{"formula": "e + V(OH) → V+ + OH- + e (ion-pair production, gas phase)", "xc": "PBE0-D3(BJ)//ωB97X-D3(BJ)", "remark": "not checked against measurements", "thermodynamic threshold (T = 0 K) [eV]": 9.50}
{"formula": "ion-pair production in the gas phase (e + GeCl(OH) → Ge(OH)⁺ + Cl⁻ + e)", "xc": "PBE0-D3(BJ)//ωB97X-D3(BJ)", "remark": "not checked against measurements", "thermodynamic threshold (T = 0 K) [eV]": 7.68}
{"formula": "gas-phase dissociative ionization e⁻ + InMeCl2 → InCl2⁺ + CH3 + 2 e⁻", "xc": "PBE0-D3(BJ)//ωB97X-D3(BJ)", "remark": "not checked against measurements", "thermodynamic threshold (T = 0 K) [eV]": 10.71}
{"formula": "the gas-phase dissociative electron attachment e⁻ + SbCl2(SH) → SbCl2⁻ + SH", "xc": "B2GP-PLYP-D3(BJ)//ωB97X-D3(BJ)", "remark": "not checked against measurements; a ground state's spin is unsure", "thermodynamic threshold (T = 0 K) [eV]": 0.74}